crystal  symmetry  case  functional  result
D019 Fe<sub>3</sub>Ga (11-20) surface  -  -  r2SCAN  work function Φ 4.2 eV
Ba<sub>4</sub>Mn<sub>2</sub>Ti<sub>2</sub>O<sub>11</sub> (1 0 1) surface  No. 131  -  r2SCAN  surface energy γ 1.0 J/m2
V3Mn  R-3m  -  r2SCAN  formation enthalpy -0.1 eV atom⁻¹
CsMnAs  P4/nmm  (001) surface  r2SCAN+rVV10  surface energy γ 0.1 J/m2